a mean-field microkinetic model on optB88-vdW//rev-vdW-DF2 (worse than guessing on published processes) predicts that Rh thermal ALD on Rh(111) with RhF6 as the precursor and B2H6 as the co-reactant (doses: 10 Pa for 2 s then 100 Pa for 10 s, with 5 s purges) (remark: this model missed its lab check; saturation is unsure, as dense layers rebuild the surface; self-limited growth; the outcome rests on a by-product's vapour pressure, which is very unsure) has a net growth per cycle (GPC) of Rh at 200 °C of 11 atoms/nm².